First-principles data

| Formula | Space group | System | Method | Remark | Result | experimental value |
|---|---|---|---|---|---|---|
| orthorhombic HfZr2N3 | Immm | - | DFT-r2SCAN | doubtful: it includes the strain energy of another functional's geometry | ΔH_f -1.93 eV atom⁻¹ | - |
| La2Ni2Ga3Al | Cmmm | (100) surface, 6.4 Å film | DFT-PBE | - | computed energy band gap 0.00 eV | - |
| tetragonal LiZnPS4(100) surface | I-4 | 8.6 Å film | HSE06@PBE | - | electron affinity 3.16 eV | - |
| Li2NbBiO6 | R-3 | - | MACE-MPA-0 (machine-learned potential) | - | B_0 119 GPa | - |
| trigonal Cd3Zn3Se2Te4 | P3m1 | neutral native tellurium interstitial (Te_{i}), 36-atom cell, from the pure elements | DFT-PBEsol | - | formation energy 1.40 eV | - |
| cubic Fe3Si(110) surface | Fm-3m | 5.9 Å film | DFT-PBEsol | - | average nearest-neighbor distance ⟨d_NN⟩ 2.391 Å; film thickness t from the outermost nuclear positions 3.995 Å; shortest nearest-neighbor distance 2.377 Å | - |
| zinc-blende Si0.5Ge0.5 | F-43m | neutral silicon on the germanium site (Si_{Ge}), 54-atom cell, Ge-rich | PET-OMat-S (machine-learned potential) | - | formation energy -0.08 eV | - |
| orthorhombic TiSi | Cmmm | - | PET-MAD-S 1.6 (machine-learned potential) | - | volume 14.5 Å³ per atom | - |
| orthorhombic Ti3NbC2 | Imm2 | tantalum substituting for titanium (Ta_{Ti}) (site 2 of 3), 8.33% Ta | DFT-r2SCAN | - | lattice parameter a 6.103 Å; b lattice parameter 6.134 Å; unit cell dimension c 8.659 Å; average distance from the dopant site to its 3 nearest neighbors 2.145 Å; change in cell volume per atom 0.033 % | - |
| monoclinic ordered Sc0.5In0.25Al0.25N | P2/m | manganese substituting for scandium (Mn_{Sc}) (site 1 of 2), under -0.5% of biaxial strain in the (001) plane (on the ordered crystal's own axes), 1 in 8 | DFT-r2SCAN | doubtful: it includes the strain energy of another functional's geometry | ΔE_sub 3.67 eV | - |
| rhombohedral LaGaO3 | R-3c | - | DFT-PBEsol | - | lattice parameter a 5.528 Å; unit cell dimension c 13.28 Å; D_calc 7.278 g/cc; average nearest-neighbor distance ⟨d_NN⟩ 2.061 Å; shortest nearest-neighbor distance 1.975 Å | a = 5.579, c = 13.54 Å (high-temperature, LaAlO3 type, high-temperature phase, hexagonal axes); LaGaO3 (perovskite, Pnma): density 7.208 g/cm³ (from unit-cell volume) |
| Hf3Rh3Si2Ge | P-6 | - | DFT-PBEsol | doubtful: the cell and its end members may not have kept one structure | ΔE_mix vs. P-62m HfRhGe and P-62m HfRhSi -9.370 meV atom⁻¹ | - |